First-principles data

cubic Pb3Pu (#221) by r2SCAN => density 12.50 g/cm³, energy above competing phases -73 meV/atom, cohesive energy 3.28 eV/atom, states at Fermi level 1.18 per eV per atom; vs measured: density 12.86 g/cm³ (probably ordered AuCu3 type, X-ray)